crystal & symmetry & system & functional & remark & ΔE_sub [eV] \\
\hline
Pd5Si & Cmcm & point defect Al_Si, substituted fraction x = 1/6 & r²SCAN+rVV10 & - & -0.40 \\
Pb3SnSe3Te & Amm2 & Ga substituting for Pb (next to 4 Se and 2 Te), 1 in 12 & r²SCAN+SOC & doubtful: it includes the strain energy of another functional's geometry & 0.82 \\
In2Ga4As5Sb & Pm & Fe substituting for Ga (site 1 of 4), 1 in 8 & r²SCAN+rVV10 & doubtful: it includes the strain energy of another functional's geometry & 1.52 \\
MoSi2-type Cr2Al & - & point defect Au_Cr, substituted fraction x = 1/18 & SevenNet-0 (machine-learned potential) & - & 0.42 \\